Calculated properties

According to HSE, Pt on Si's site in diamond cubic Si [Fd-3m] (remark: not converged with the cell's size) has a zero phonon line (electron capture at charge +1) of 0.80 eV.